Simulation summary

Task: estimate the MACE-MPA-0 (machine-learned potential) result for cubic PbCuCoMn (space group F4̄3m, No. 216).
Answer: lowest optical phonon at the zone centre (negative if imaginary) 113.5 cm⁻¹